## (110) B1 cesium iodide surface, 16.7 Å thick film
PBEsol results
calculated direct band gap: 3.537 eV
experimental value: bulk CsI (Pm-3m): band gap 6.4 eV

## Hg2Zn3S4Se (R3m)
HSE06 results
calculated band-gap energy: 1.28 eV

## WHf₃C₄ (R3̄m), neutral W monovacancy, 32 atoms per supercell, pure elements as reference
PBEsol results
remark: doubtful: it includes the strain energy of another functional's geometry
formation enthalpy: 4.88 eV

## NbZr₃C₄ (R3̄m), substitutional Sn impurity at the Nb site, substitution level 1/4
PBEsol results
substitution energy: 5.33 eV

## Si₇Ge₆Sn (Cm), neutral Si monovacancy (site 7 of 7), 42 atoms per supercell, pure elements as reference
PBEsol results
remark: doubtful: a label or description may not fit the structure that was computed
formation enthalpy: 0.78 eV

## TiB (titanium monoboride) (Pnma), (001)-oriented surface, 11.3 Å thick film
LDA results
electronic density of states near the Fermi level (within about 0.2 eV): 0.709 states/eV per atom

## MoReSbS₂ (Pm)
MACE-MPA-0 (machine-learned potential) results
bulk elastic modulus: 81 GPa

## CrB-type YGe (Cmcm)
PBE results
electronic density of states near the Fermi level (within about 0.2 eV): 0.507 states/eV per atom
⟨vF⟩: 4.541 10⁵ m/s